Calculated properties

| formula | space group | method | electronic DOS in a window of about ±0.4 eV centered on the Fermi energy [states/eV per atom] |
|---|---|---|---|
| orthorhombic TaTe₄W | Pmn2₁, orthorhombic | r²SCAN | 0.345 |